r2SCAN meta-GGA predicts that P substituting for Ni at the coincidence interface of Pnma NiSi(010) with Ta-terminated WC-type TaN(0001) (substituting on the most open Ni site, one solute atom per 1.42 nm², matched at 5:19 surface cells, rotated by 7.4°, TaN strained by 3.5% and -3%) (remark: not checked against measurements; an idealized interface, with no sites tried inside the TaN) has a bulk-to-segregation-site energy difference for the solute, substitutional in bulk NiSi as reference (negative = exothermic segregation) of -2.40 eV.